Relaxed structures from a DFT study of an adlayer of CH on Rh(100)

They can include metastable forms and reference structures, such as a clean host or a free molecule. Learned potentials proposed many of the starting structures, and made any amorphous part.

A slab (C4H4Rh80), relaxed in rev-vdW-DF2 with the first 48 atoms held:
88
Lattice="10.7803 0 0 0 10.7803 0 0 0 22.5" pbc="T T F"
Rh 0 0 6
Rh 2.695 0 6
Rh 5.39 0 6
Rh 8.085 0 6
Rh 0 2.695 6
Rh 2.695 2.695 6
Rh 5.39 2.695 6
Rh 8.085 2.695 6
Rh 0 5.39 6
Rh 2.695 5.39 6
Rh 5.39 5.39 6
Rh 8.085 5.39 6
Rh 0 8.085 6
Rh 2.695 8.085 6
Rh 5.39 8.085 6
Rh 8.085 8.085 6
Rh 1.347 1.347 7.906
Rh 4.043 1.347 7.906
Rh 6.738 1.347 7.906
Rh 9.433 1.347 7.906
Rh 1.347 4.043 7.906
Rh 4.043 4.043 7.906
Rh 6.738 4.043 7.906
Rh 9.433 4.043 7.906
Rh 1.347 6.738 7.906
Rh 4.043 6.738 7.906
Rh 6.738 6.738 7.906
Rh 9.433 6.738 7.906
Rh 1.347 9.433 7.906
Rh 4.043 9.433 7.906
Rh 6.738 9.433 7.906
Rh 9.433 9.433 7.906
Rh 0 0 9.811
Rh 2.695 0 9.811
Rh 5.39 0 9.811
Rh 8.085 0 9.811
Rh 0 2.695 9.811
Rh 2.695 2.695 9.811
Rh 5.39 2.695 9.811
Rh 8.085 2.695 9.811
Rh 0 5.39 9.811
Rh 2.695 5.39 9.811
Rh 5.39 5.39 9.811
Rh 8.085 5.39 9.811
Rh 0 8.085 9.811
Rh 2.695 8.085 9.811
Rh 5.39 8.085 9.811
Rh 8.085 8.085 9.811
Rh 1.347 1.347 11.681
Rh 4.049 1.341 11.732
Rh 6.738 1.347 11.719
Rh 9.426 1.354 11.732
Rh 1.341 4.049 11.732
Rh 4.043 4.043 11.681
Rh 6.744 4.036 11.732
Rh 9.433 4.043 11.719
Rh 1.347 6.738 11.719
Rh 4.036 6.744 11.732
Rh 6.738 6.738 11.681
Rh 9.439 6.731 11.732
Rh 1.354 9.426 11.732
Rh 4.043 9.433 11.719
Rh 6.731 9.439 11.732
Rh 9.433 9.433 11.681
Rh 5.39 0 13.537
Rh 8.085 2.695 13.537
Rh 0 5.391 13.537
Rh 2.695 8.085 13.537
Rh 2.671 0.024 13.607
Rh 0.024 2.671 13.607
Rh 5.366 2.719 13.607
Rh 2.719 5.366 13.607
Rh 8.062 5.414 13.607
Rh 5.414 8.061 13.607
Rh 10.757 8.109 13.607
Rh 8.109 10.756 13.607
Rh 0 0 13.695
Rh 2.695 2.695 13.695
Rh 5.39 5.39 13.694
Rh 8.085 8.085 13.695
C 1.348 1.347 14.518
C 4.042 4.043 14.517
C 6.737 6.737 14.518
C 9.433 9.432 14.517
H 1.348 1.347 15.628
H 4.042 4.043 15.628
H 6.738 6.737 15.629
H 9.433 9.432 15.628

A slab (C4H4Rh80), relaxed in rev-vdW-DF2 with the first 48 atoms held:
88
Lattice="10.7803 0 0 0 10.7803 0 0 0 22.5" pbc="T T F"
Rh 0 0 6
Rh 2.695 0 6
Rh 5.39 0 6
Rh 8.085 0 6
Rh 0 2.695 6
Rh 2.695 2.695 6
Rh 5.39 2.695 6
Rh 8.085 2.695 6
Rh 0 5.39 6
Rh 2.695 5.39 6
Rh 5.39 5.39 6
Rh 8.085 5.39 6
Rh 0 8.085 6
Rh 2.695 8.085 6
Rh 5.39 8.085 6
Rh 8.085 8.085 6
Rh 1.347 1.347 7.906
Rh 4.043 1.347 7.906
Rh 6.738 1.347 7.906
Rh 9.433 1.347 7.906
Rh 1.347 4.043 7.906
Rh 4.043 4.043 7.906
Rh 6.738 4.043 7.906
Rh 9.433 4.043 7.906
Rh 1.347 6.738 7.906
Rh 4.043 6.738 7.906
Rh 6.738 6.738 7.906
Rh 9.433 6.738 7.906
Rh 1.347 9.433 7.906
Rh 4.043 9.433 7.906
Rh 6.738 9.433 7.906
Rh 9.433 9.433 7.906
Rh 0 0 9.811
Rh 2.695 0 9.811
Rh 5.39 0 9.811
Rh 8.085 0 9.811
Rh 0 2.695 9.811
Rh 2.695 2.695 9.811
Rh 5.39 2.695 9.811
Rh 8.085 2.695 9.811
Rh 0 5.39 9.811
Rh 2.695 5.39 9.811
Rh 5.39 5.39 9.811
Rh 8.085 5.39 9.811
Rh 0 8.085 9.811
Rh 2.695 8.085 9.811
Rh 5.39 8.085 9.811
Rh 8.085 8.085 9.811
Rh 1.347 1.346 11.684
Rh 4.049 1.351 11.732
Rh 6.738 1.36 11.724
Rh 9.426 1.351 11.732
Rh 1.347 4.048 11.735
Rh 4.043 4.043 11.708
Rh 6.738 4.037 11.735
Rh 9.433 4.043 11.708
Rh 1.347 6.725 11.724
Rh 4.036 6.734 11.732
Rh 6.738 6.739 11.684
Rh 9.439 6.734 11.732
Rh 1.347 9.425 11.729
Rh 4.043 9.433 11.685
Rh 6.738 9.44 11.729
Rh 9.433 9.433 11.685
Rh 5.385 2.692 13.537
Rh 8.09 2.692 13.537
Rh 2.7 5.393 13.537
Rh 10.775 5.393 13.537
Rh 0.008 2.682 13.604
Rh 2.687 2.682 13.604
Rh 5.399 5.404 13.604
Rh 8.077 5.404 13.604
Rh 2.723 8.115 13.603
Rh 10.752 8.115 13.603
Rh 5.362 10.75 13.603
Rh 8.113 10.75 13.603
Rh 0.009 0.009 13.702
Rh 2.686 0.009 13.702
Rh 5.399 8.076 13.702
Rh 8.076 8.076 13.702
C 1.347 1.38 14.515
C 6.738 6.705 14.515
C 4.043 9.433 14.52
C 9.433 9.433 14.52
H 1.347 1.403 15.626
H 6.737 6.682 15.625
H 4.043 9.432 15.631
H 9.433 9.433 15.631

A slab (C4H4Rh80), relaxed in rev-vdW-DF2 with the first 48 atoms held:
88
Lattice="10.7803 0 0 0 10.7803 0 0 0 22.5" pbc="T T F"
Rh 0 0 6
Rh 2.695 0 6
Rh 5.39 0 6
Rh 8.085 0 6
Rh 0 2.695 6
Rh 2.695 2.695 6
Rh 5.39 2.695 6
Rh 8.085 2.695 6
Rh 0 5.39 6
Rh 2.695 5.39 6
Rh 5.39 5.39 6
Rh 8.085 5.39 6
Rh 0 8.085 6
Rh 2.695 8.085 6
Rh 5.39 8.085 6
Rh 8.085 8.085 6
Rh 1.347 1.347 7.906
Rh 4.043 1.347 7.906
Rh 6.738 1.347 7.906
Rh 9.433 1.347 7.906
Rh 1.347 4.043 7.906
Rh 4.043 4.043 7.906
Rh 6.738 4.043 7.906
Rh 9.433 4.043 7.906
Rh 1.347 6.738 7.906
Rh 4.043 6.738 7.906
Rh 6.738 6.738 7.906
Rh 9.433 6.738 7.906
Rh 1.347 9.433 7.906
Rh 4.043 9.433 7.906
Rh 6.738 9.433 7.906
Rh 9.433 9.433 7.906
Rh 0 0 9.811
Rh 2.695 0 9.811
Rh 5.39 0 9.811
Rh 8.085 0 9.811
Rh 0 2.695 9.811
Rh 2.695 2.695 9.811
Rh 5.39 2.695 9.811
Rh 8.085 2.695 9.811
Rh 0 5.39 9.811
Rh 2.695 5.39 9.811
Rh 5.39 5.39 9.811
Rh 8.085 5.39 9.811
Rh 0 8.085 9.811
Rh 2.695 8.085 9.811
Rh 5.39 8.085 9.811
Rh 8.085 8.085 9.811
Rh 1.362 1.348 11.713
Rh 4.042 1.347 11.735
Rh 6.741 1.347 11.689
Rh 9.438 1.348 11.727
Rh 1.348 4.043 11.735
Rh 4.028 4.043 11.713
Rh 6.732 4.042 11.727
Rh 9.43 4.043 11.689
Rh 1.362 6.738 11.713
Rh 4.042 6.738 11.735
Rh 6.741 6.738 11.689
Rh 9.438 6.737 11.727
Rh 1.348 9.433 11.735
Rh 4.027 9.433 11.713
Rh 6.732 9.433 11.727
Rh 9.43 9.433 11.689
Rh 2.695 0 13.539
Rh 2.695 2.695 13.539
Rh 2.696 5.39 13.539
Rh 2.695 8.085 13.538
Rh 5.411 0.01 13.6
Rh 5.411 2.685 13.6
Rh 10.76 2.705 13.6
Rh 5.411 5.4 13.6
Rh 10.76 5.38 13.6
Rh 5.411 8.075 13.599
Rh 10.76 8.095 13.599
Rh 10.76 10.77 13.6
Rh 8.085 0 13.706
Rh 8.085 2.695 13.706
Rh 8.085 5.39 13.706
Rh 8.085 8.085 13.706
C 6.713 1.348 14.516
C 9.458 4.042 14.516
C 6.713 6.737 14.516
C 9.457 9.433 14.516
H 6.702 1.348 15.627
H 9.469 4.042 15.627
H 6.701 6.737 15.626
H 9.469 9.433 15.626

A slab (C4H4Rh80), relaxed in rev-vdW-DF2 with the first 48 atoms held:
88
Lattice="10.7803 0 0 0 10.7803 0 0 0 22.5" pbc="T T F"
Rh 0 0 6
Rh 2.695 0 6
Rh 5.39 0 6
Rh 8.085 0 6
Rh 0 2.695 6
Rh 2.695 2.695 6
Rh 5.39 2.695 6
Rh 8.085 2.695 6
Rh 0 5.39 6
Rh 2.695 5.39 6
Rh 5.39 5.39 6
Rh 8.085 5.39 6
Rh 0 8.085 6
Rh 2.695 8.085 6
Rh 5.39 8.085 6
Rh 8.085 8.085 6
Rh 1.347 1.347 7.906
Rh 4.043 1.347 7.906
Rh 6.738 1.347 7.906
Rh 9.433 1.347 7.906
Rh 1.347 4.043 7.906
Rh 4.043 4.043 7.906
Rh 6.738 4.043 7.906
Rh 9.433 4.043 7.906
Rh 1.347 6.738 7.906
Rh 4.043 6.738 7.906
Rh 6.738 6.738 7.906
Rh 9.433 6.738 7.906
Rh 1.347 9.433 7.906
Rh 4.043 9.433 7.906
Rh 6.738 9.433 7.906
Rh 9.433 9.433 7.906
Rh 0 0 9.811
Rh 2.695 0 9.811
Rh 5.39 0 9.811
Rh 8.085 0 9.811
Rh 0 2.695 9.811
Rh 2.695 2.695 9.811
Rh 5.39 2.695 9.811
Rh 8.085 2.695 9.811
Rh 0 5.39 9.811
Rh 2.695 5.39 9.811
Rh 5.39 5.39 9.811
Rh 8.085 5.39 9.811
Rh 0 8.085 9.811
Rh 2.695 8.085 9.811
Rh 5.39 8.085 9.811
Rh 8.085 8.085 9.811
Rh 4.045 1.347 11.731
Rh 1.344 1.351 11.692
Rh 6.74 1.353 11.704
Rh 9.429 1.352 11.736
Rh 1.343 4.046 11.736
Rh 4.043 4.039 11.689
Rh 6.745 4.039 11.733
Rh 9.442 4.033 11.734
Rh 1.342 6.735 11.704
Rh 4.037 6.737 11.729
Rh 6.735 6.74 11.684
Rh 9.437 6.731 11.733
Rh 1.348 9.43 11.731
Rh 4.04 9.435 11.694
Rh 6.738 9.438 11.729
Rh 9.436 9.433 11.689
Rh 0.011 2.684 13.538
Rh 8.072 2.688 13.539
Rh 0.007 5.403 13.539
Rh 2.699 2.698 13.601
Rh 5.377 2.713 13.607
Rh 2.716 5.378 13.605
Rh 8.06 5.416 13.605
Rh 2.722 8.098 13.601
Rh 10.762 8.098 13.607
Rh 2.703 10.772 13.597
Rh 5.377 10.753 13.601
Rh 8.097 10.76 13.604
Rh 10.777 10.776 13.601
Rh 5.385 5.389 13.703
Rh 5.399 8.077 13.705
Rh 8.086 8.09 13.703
C 4.025 4.024 14.507
C 6.748 6.727 14.523
C 4.029 9.446 14.511
C 9.452 9.45 14.507
H 4.016 4.012 15.618
H 6.759 6.717 15.634
H 4.02 9.455 15.621
H 9.463 9.459 15.618

A slab (C6H6Rh80), relaxed in rev-vdW-DF2 with the first 48 atoms held:
92
Lattice="10.7803 0 0 0 10.7803 0 0 0 22.5" pbc="T T F"
Rh 0 0 6
Rh 2.695 0 6
Rh 5.39 0 6
Rh 8.085 0 6
Rh 0 2.695 6
Rh 2.695 2.695 6
Rh 5.39 2.695 6
Rh 8.085 2.695 6
Rh 0 5.39 6
Rh 2.695 5.39 6
Rh 5.39 5.39 6
Rh 8.085 5.39 6
Rh 0 8.085 6
Rh 2.695 8.085 6
Rh 5.39 8.085 6
Rh 8.085 8.085 6
Rh 1.347 1.347 7.906
Rh 4.043 1.347 7.906
Rh 6.738 1.347 7.906
Rh 9.433 1.347 7.906
Rh 1.347 4.043 7.906
Rh 4.043 4.043 7.906
Rh 6.738 4.043 7.906
Rh 9.433 4.043 7.906
Rh 1.347 6.738 7.906
Rh 4.043 6.738 7.906
Rh 6.738 6.738 7.906
Rh 9.433 6.738 7.906
Rh 1.347 9.433 7.906
Rh 4.043 9.433 7.906
Rh 6.738 9.433 7.906
Rh 9.433 9.433 7.906
Rh 0 0 9.811
Rh 2.695 0 9.811
Rh 5.39 0 9.811
Rh 8.085 0 9.811
Rh 0 2.695 9.811
Rh 2.695 2.695 9.811
Rh 5.39 2.695 9.811
Rh 8.085 2.695 9.811
Rh 0 5.39 9.811
Rh 2.695 5.39 9.811
Rh 5.39 5.39 9.811
Rh 8.085 5.39 9.811
Rh 0 8.085 9.811
Rh 2.695 8.085 9.811
Rh 5.39 8.085 9.811
Rh 8.085 8.085 9.811
Rh 1.346 1.346 11.676
Rh 4.043 1.348 11.725
Rh 6.737 1.347 11.681
Rh 9.431 1.354 11.729
Rh 1.342 4.048 11.732
Rh 4.044 4.044 11.676
Rh 6.744 4.041 11.729
Rh 9.439 4.049 11.701
Rh 1.341 6.731 11.701
Rh 4.036 6.739 11.729
Rh 6.736 6.736 11.676
Rh 9.438 6.732 11.732
Rh 1.349 9.426 11.729
Rh 4.043 9.433 11.681
Rh 6.738 9.433 11.725
Rh 9.434 9.434 11.676
Rh 0 5.39 13.528
Rh 0.016 2.678 13.594
Rh 8.06 2.67 13.59
Rh 2.713 5.374 13.594
Rh 8.068 5.406 13.594
Rh 2.72 8.11 13.59
Rh 10.764 8.103 13.594
Rh 0 0 13.685
Rh 2.69 0.011 13.689
Rh 5.39 0 13.691
Rh 2.695 2.695 13.683
Rh 5.379 2.7 13.689
Rh 5.39 5.39 13.685
Rh 5.401 8.08 13.689
Rh 8.085 8.085 13.683
Rh 8.09 10.769 13.689
C 1.332 1.363 14.512
C 6.748 1.358 14.511
C 4.027 4.058 14.512
C 6.753 6.722 14.512
C 4.032 9.422 14.511
C 9.448 9.417 14.512
H 1.323 1.369 15.622
H 6.752 1.362 15.621
H 4.021 4.067 15.622
H 6.758 6.713 15.623
H 4.028 9.418 15.621
H 9.457 9.412 15.623

A slab (C6H6Rh80), relaxed in rev-vdW-DF2 with the first 48 atoms held:
92
Lattice="10.7803 0 0 0 10.7803 0 0 0 22.5" pbc="T T F"
Rh 0 0 6
Rh 2.695 0 6
Rh 5.39 0 6
Rh 8.085 0 6
Rh 0 2.695 6
Rh 2.695 2.695 6
Rh 5.39 2.695 6
Rh 8.085 2.695 6
Rh 0 5.39 6
Rh 2.695 5.39 6
Rh 5.39 5.39 6
Rh 8.085 5.39 6
Rh 0 8.085 6
Rh 2.695 8.085 6
Rh 5.39 8.085 6
Rh 8.085 8.085 6
Rh 1.347 1.347 7.906
Rh 4.043 1.347 7.906
Rh 6.738 1.347 7.906
Rh 9.433 1.347 7.906
Rh 1.347 4.043 7.906
Rh 4.043 4.043 7.906
Rh 6.738 4.043 7.906
Rh 9.433 4.043 7.906
Rh 1.347 6.738 7.906
Rh 4.043 6.738 7.906
Rh 6.738 6.738 7.906
Rh 9.433 6.738 7.906
Rh 1.347 9.433 7.906
Rh 4.043 9.433 7.906
Rh 6.738 9.433 7.906
Rh 9.433 9.433 7.906
Rh 0 0 9.811
Rh 2.695 0 9.811
Rh 5.39 0 9.811
Rh 8.085 0 9.811
Rh 0 2.695 9.811
Rh 2.695 2.695 9.811
Rh 5.39 2.695 9.811
Rh 8.085 2.695 9.811
Rh 0 5.39 9.811
Rh 2.695 5.39 9.811
Rh 5.39 5.39 9.811
Rh 8.085 5.39 9.811
Rh 0 8.085 9.811
Rh 2.695 8.085 9.811
Rh 5.39 8.085 9.811
Rh 8.085 8.085 9.811
Rh 1.348 1.347 11.697
Rh 4.035 1.347 11.732
Rh 6.738 1.348 11.673
Rh 9.44 1.347 11.732
Rh 1.347 4.035 11.732
Rh 4.042 4.043 11.678
Rh 9.433 4.043 11.678
Rh 6.738 4.05 11.732
Rh 1.347 6.738 11.673
Rh 4.05 6.738 11.732
Rh 6.738 6.738 11.697
Rh 9.425 6.738 11.732
Rh 1.348 9.441 11.732
Rh 4.043 9.433 11.678
Rh 6.737 9.425 11.732
Rh 9.433 9.433 11.678
Rh 2.717 2.718 13.596
Rh 10.756 2.719 13.597
Rh 5.368 5.368 13.596
Rh 8.11 5.365 13.597
Rh 5.366 8.109 13.596
Rh 8.108 8.109 13.596
Rh 2.719 10.755 13.597
Rh 10.758 10.758 13.596
Rh 5.397 0.007 13.685
Rh 8.08 0.005 13.684
Rh 5.395 2.69 13.684
Rh 8.078 2.688 13.685
Rh 0.007 5.398 13.685
Rh 2.69 5.395 13.685
Rh 0.005 8.081 13.685
Rh 2.688 8.078 13.685
C 6.737 1.347 14.519
C 4.043 4.043 14.51
C 9.433 4.042 14.511
C 1.348 6.738 14.518
C 4.043 9.433 14.511
C 9.433 9.434 14.511
H 6.737 1.348 15.628
H 4.043 4.043 15.621
H 9.432 4.042 15.621
H 1.348 6.738 15.628
H 4.043 9.433 15.621
H 9.434 9.434 15.622

A slab (C6H6Rh80), relaxed in rev-vdW-DF2 with the first 48 atoms held:
92
Lattice="10.7803 0 0 0 10.7803 0 0 0 22.5" pbc="T T F"
Rh 0 0 6
Rh 2.695 0 6
Rh 5.39 0 6
Rh 8.085 0 6
Rh 0 2.695 6
Rh 2.695 2.695 6
Rh 5.39 2.695 6
Rh 8.085 2.695 6
Rh 0 5.39 6
Rh 2.695 5.39 6
Rh 5.39 5.39 6
Rh 8.085 5.39 6
Rh 0 8.085 6
Rh 2.695 8.085 6
Rh 5.39 8.085 6
Rh 8.085 8.085 6
Rh 1.347 1.347 7.906
Rh 4.043 1.347 7.906
Rh 6.738 1.347 7.906
Rh 9.433 1.347 7.906
Rh 1.347 4.043 7.906
Rh 4.043 4.043 7.906
Rh 6.738 4.043 7.906
Rh 9.433 4.043 7.906
Rh 1.347 6.738 7.906
Rh 4.043 6.738 7.906
Rh 6.738 6.738 7.906
Rh 9.433 6.738 7.906
Rh 1.347 9.433 7.906
Rh 4.043 9.433 7.906
Rh 6.738 9.433 7.906
Rh 9.433 9.433 7.906
Rh 0 0 9.811
Rh 2.695 0 9.811
Rh 5.39 0 9.811
Rh 8.085 0 9.811
Rh 0 2.695 9.811
Rh 2.695 2.695 9.811
Rh 5.39 2.695 9.811
Rh 8.085 2.695 9.811
Rh 0 5.39 9.811
Rh 2.695 5.39 9.811
Rh 5.39 5.39 9.811
Rh 8.085 5.39 9.811
Rh 0 8.085 9.811
Rh 2.695 8.085 9.811
Rh 5.39 8.085 9.811
Rh 8.085 8.085 9.811
Rh 1.347 1.347 11.684
Rh 4.043 1.348 11.733
Rh 6.738 1.347 11.684
Rh 9.433 1.347 11.733
Rh 1.348 4.039 11.729
Rh 4.043 4.039 11.683
Rh 6.738 4.039 11.729
Rh 9.433 4.039 11.683
Rh 1.347 6.738 11.679
Rh 4.043 6.738 11.726
Rh 6.738 6.738 11.68
Rh 9.433 6.738 11.726
Rh 1.347 9.437 11.729
Rh 4.043 9.437 11.683
Rh 6.738 9.437 11.729
Rh 9.433 9.437 11.683
Rh 2.701 2.712 13.591
Rh 5.384 2.712 13.591
Rh 8.092 2.712 13.591
Rh 10.774 2.712 13.591
Rh 2.701 10.763 13.591
Rh 5.384 10.763 13.591
Rh 8.091 10.764 13.591
Rh 10.774 10.764 13.592
Rh 2.697 5.39 13.69
Rh 5.389 5.39 13.69
Rh 8.087 5.391 13.69
Rh 10.779 5.391 13.69
Rh 2.697 8.085 13.69
Rh 5.389 8.085 13.69
Rh 8.087 8.085 13.69
Rh 10.779 8.085 13.69
C 4.043 4.012 14.505
C 9.433 4.011 14.504
C 1.348 6.738 14.512
C 6.738 6.738 14.512
C 4.042 9.464 14.505
C 9.433 9.464 14.504
H 4.043 4 15.615
H 9.433 4 15.615
H 1.348 6.738 15.623
H 6.738 6.738 15.622
H 4.042 9.476 15.615
H 9.433 9.476 15.615

A slab (C6H6Rh80), relaxed in rev-vdW-DF2 with the first 48 atoms held:
92
Lattice="10.7803 0 0 0 10.7803 0 0 0 22.5" pbc="T T F"
Rh 0 0 6
Rh 2.695 0 6
Rh 5.39 0 6
Rh 8.085 0 6
Rh 0 2.695 6
Rh 2.695 2.695 6
Rh 5.39 2.695 6
Rh 8.085 2.695 6
Rh 0 5.39 6
Rh 2.695 5.39 6
Rh 5.39 5.39 6
Rh 8.085 5.39 6
Rh 0 8.085 6
Rh 2.695 8.085 6
Rh 5.39 8.085 6
Rh 8.085 8.085 6
Rh 1.347 1.347 7.906
Rh 4.043 1.347 7.906
Rh 6.738 1.347 7.906
Rh 9.433 1.347 7.906
Rh 1.347 4.043 7.906
Rh 4.043 4.043 7.906
Rh 6.738 4.043 7.906
Rh 9.433 4.043 7.906
Rh 1.347 6.738 7.906
Rh 4.043 6.738 7.906
Rh 6.738 6.738 7.906
Rh 9.433 6.738 7.906
Rh 1.347 9.433 7.906
Rh 4.043 9.433 7.906
Rh 6.738 9.433 7.906
Rh 9.433 9.433 7.906
Rh 0 0 9.811
Rh 2.695 0 9.811
Rh 5.39 0 9.811
Rh 8.085 0 9.811
Rh 0 2.695 9.811
Rh 2.695 2.695 9.811
Rh 5.39 2.695 9.811
Rh 8.085 2.695 9.811
Rh 0 5.39 9.811
Rh 2.695 5.39 9.811
Rh 5.39 5.39 9.811
Rh 8.085 5.39 9.811
Rh 0 8.085 9.811
Rh 2.695 8.085 9.811
Rh 5.39 8.085 9.811
Rh 8.085 8.085 9.811
Rh 1.341 1.347 11.71
Rh 4.034 1.347 11.73
Rh 6.733 1.347 11.687
Rh 9.433 1.347 11.707
Rh 1.351 4.043 11.719
Rh 4.043 4.044 11.681
Rh 6.741 4.041 11.724
Rh 9.439 4.041 11.699
Rh 1.341 6.738 11.684
Rh 4.043 6.738 11.723
Rh 6.742 6.738 11.691
Rh 9.43 6.738 11.737
Rh 1.351 9.433 11.719
Rh 4.043 9.431 11.681
Rh 6.741 9.434 11.724
Rh 9.439 9.434 11.699
Rh 10.771 0.003 13.594
Rh 2.716 2.722 13.592
Rh 10.771 2.692 13.594
Rh 0.019 5.395 13.592
Rh 8.06 5.395 13.594
Rh 0.019 8.081 13.592
Rh 8.06 8.081 13.594
Rh 2.716 10.753 13.592
Rh 8.086 0.028 13.669
Rh 5.392 2.699 13.688
Rh 8.086 2.667 13.669
Rh 2.69 5.397 13.691
Rh 5.381 5.387 13.697
Rh 2.69 8.078 13.69
Rh 5.381 8.088 13.697
Rh 5.392 10.776 13.688
C 6.679 1.347 14.539
C 9.534 1.348 14.528
C 4.026 4.037 14.515
C 1.317 6.737 14.507
C 6.758 6.737 14.505
C 4.026 9.438 14.515
H 6.702 1.347 15.648
H 9.521 1.348 15.636
H 4.021 4.026 15.625
H 1.293 6.737 15.617
H 6.776 6.737 15.616
H 4.021 9.449 15.625

A slab (C8H8Rh80), relaxed in rev-vdW-DF2 with the first 48 atoms held:
96
Lattice="10.7803 0 0 0 10.7803 0 0 0 22.5" pbc="T T F"
Rh 0 0 6
Rh 2.695 0 6
Rh 5.39 0 6
Rh 8.085 0 6
Rh 0 2.695 6
Rh 2.695 2.695 6
Rh 5.39 2.695 6
Rh 8.085 2.695 6
Rh 0 5.39 6
Rh 2.695 5.39 6
Rh 5.39 5.39 6
Rh 8.085 5.39 6
Rh 0 8.085 6
Rh 2.695 8.085 6
Rh 5.39 8.085 6
Rh 8.085 8.085 6
Rh 1.347 1.347 7.906
Rh 4.043 1.347 7.906
Rh 6.738 1.347 7.906
Rh 9.433 1.347 7.906
Rh 1.347 4.043 7.906
Rh 4.043 4.043 7.906
Rh 6.738 4.043 7.906
Rh 9.433 4.043 7.906
Rh 1.347 6.738 7.906
Rh 4.043 6.738 7.906
Rh 6.738 6.738 7.906
Rh 9.433 6.738 7.906
Rh 1.347 9.433 7.906
Rh 4.043 9.433 7.906
Rh 6.738 9.433 7.906
Rh 9.433 9.433 7.906
Rh 0 0 9.811
Rh 2.695 0 9.811
Rh 5.39 0 9.811
Rh 8.085 0 9.811
Rh 0 2.695 9.811
Rh 2.695 2.695 9.811
Rh 5.39 2.695 9.811
Rh 8.085 2.695 9.811
Rh 0 5.39 9.811
Rh 2.695 5.39 9.811
Rh 5.39 5.39 9.811
Rh 8.085 5.39 9.811
Rh 0 8.085 9.811
Rh 2.695 8.085 9.811
Rh 5.39 8.085 9.811
Rh 8.085 8.085 9.811
Rh 1.347 1.347 11.726
Rh 4.042 1.347 11.668
Rh 6.737 1.347 11.726
Rh 9.432 1.347 11.668
Rh 1.347 4.043 11.667
Rh 4.042 4.043 11.726
Rh 6.737 4.043 11.668
Rh 9.432 4.043 11.726
Rh 1.347 6.738 11.726
Rh 4.042 6.738 11.668
Rh 6.737 6.738 11.726
Rh 9.432 6.738 11.668
Rh 1.347 9.433 11.667
Rh 4.042 9.433 11.726
Rh 6.737 9.433 11.668
Rh 9.432 9.433 11.726
Rh 0 0.001 13.673
Rh 2.695 0 13.674
Rh 5.39 -0.001 13.673
Rh 8.085 0 13.674
Rh 0 2.696 13.674
Rh 2.695 2.695 13.673
Rh 5.39 2.694 13.675
Rh 8.085 2.695 13.673
Rh 0 5.391 13.673
Rh 2.695 5.39 13.675
Rh 5.39 5.389 13.673
Rh 8.085 5.39 13.675
Rh 0.001 8.086 13.674
Rh 2.696 8.085 13.673
Rh 5.391 8.084 13.674
Rh 8.086 8.085 13.673
C 4.041 1.347 14.505
C 9.432 1.348 14.505
C 1.346 4.043 14.505
C 6.737 4.043 14.505
C 4.041 6.737 14.505
C 9.432 6.737 14.504
C 1.346 9.433 14.505
C 6.737 9.433 14.504
H 4.041 1.347 15.614
H 9.432 1.348 15.614
H 1.346 4.043 15.615
H 6.736 4.042 15.614
H 4.041 6.737 15.614
H 9.431 6.738 15.614
H 1.346 9.433 15.615
H 6.736 9.432 15.614

A slab (C8H8Rh80), relaxed in rev-vdW-DF2 with the first 48 atoms held:
96
Lattice="10.7803 0 0 0 10.7803 0 0 0 22.5" pbc="T T F"
Rh 0 0 6
Rh 2.695 0 6
Rh 5.39 0 6
Rh 8.085 0 6
Rh 0 2.695 6
Rh 2.695 2.695 6
Rh 5.39 2.695 6
Rh 8.085 2.695 6
Rh 0 5.39 6
Rh 2.695 5.39 6
Rh 5.39 5.39 6
Rh 8.085 5.39 6
Rh 0 8.085 6
Rh 2.695 8.085 6
Rh 5.39 8.085 6
Rh 8.085 8.085 6
Rh 1.347 1.347 7.906
Rh 4.043 1.347 7.906
Rh 6.738 1.347 7.906
Rh 9.433 1.347 7.906
Rh 1.347 4.043 7.906
Rh 4.043 4.043 7.906
Rh 6.738 4.043 7.906
Rh 9.433 4.043 7.906
Rh 1.347 6.738 7.906
Rh 4.043 6.738 7.906
Rh 6.738 6.738 7.906
Rh 9.433 6.738 7.906
Rh 1.347 9.433 7.906
Rh 4.043 9.433 7.906
Rh 6.738 9.433 7.906
Rh 9.433 9.433 7.906
Rh 0 0 9.811
Rh 2.695 0 9.811
Rh 5.39 0 9.811
Rh 8.085 0 9.811
Rh 0 2.695 9.811
Rh 2.695 2.695 9.811
Rh 5.39 2.695 9.811
Rh 8.085 2.695 9.811
Rh 0 5.39 9.811
Rh 2.695 5.39 9.811
Rh 5.39 5.39 9.811
Rh 8.085 5.39 9.811
Rh 0 8.085 9.811
Rh 2.695 8.085 9.811
Rh 5.39 8.085 9.811
Rh 8.085 8.085 9.811
Rh 1.346 1.347 11.693
Rh 4.035 1.347 11.733
Rh 6.74 1.347 11.679
Rh 9.437 1.347 11.709
Rh 1.35 4.043 11.722
Rh 4.04 4.041 11.672
Rh 6.738 4.043 11.726
Rh 9.434 4.042 11.679
Rh 1.351 6.738 11.662
Rh 4.043 6.738 11.726
Rh 6.734 6.738 11.671
Rh 9.431 6.738 11.722
Rh 1.35 9.432 11.722
Rh 4.04 9.434 11.672
Rh 6.738 9.432 11.726
Rh 9.434 9.433 11.679
Rh 2.714 2.72 13.588
Rh 2.717 10.755 13.588
Rh 5.398 2.7 13.681
Rh 10.75 2.708 13.659
Rh 0.008 5.398 13.672
Rh 2.69 5.395 13.676
Rh 5.382 5.388 13.684
Rh 8.077 5.386 13.683
Rh 0.007 8.079 13.672
Rh 2.689 8.079 13.677
Rh 5.381 8.089 13.684
Rh 8.077 8.086 13.683
Rh 5.401 10.777 13.68
Rh 10.753 10.769 13.658
Rh 8.105 0.016 13.757
Rh 8.101 2.676 13.757
C 4.026 4.034 14.507
C 1.355 6.738 14.516
C 6.725 6.738 14.506
C 4.026 9.441 14.508
C 6.652 1.349 14.558
C 9.55 1.346 14.61
C 9.444 4.134 14.551
C 9.444 9.34 14.552
H 4.02 4.026 15.617
H 1.354 6.738 15.626
H 6.727 6.737 15.616
H 4.022 9.45 15.618
H 6.661 1.347 15.666
H 9.53 1.346 15.715
H 9.45 4.115 15.658
H 9.453 9.36 15.659
